When PdPtAu2 (space group R-3m, no. 166) is calculated with r2SCAN meta-GGA, the net magnetic moment μ is 0.00 μ_B/atom. We ran HSE06 hybrid DFT on BaTiWN4 (space group I-4, no. 82) and found that its calculated band-gap energy is 2.96 eV. We ran HSEsol on LiCd2AlS4 (space group P-42m, no. 111) and found that its calculated band-gap energy is 3.26 eV. When K2HgMnF6 (space group Fm-3m, no. 225) is calculated with r2SCAN meta-GGA, the net magnetic moment μ is 0.00 μ_B/atom.